{"compound": "Cd₂K₂O₄Sr(010)", "space_group": "C2/m", "system": "5.6 Å thick", "method": "DFT-HSE06", "electron affinity (EA) [eV]": 1.92}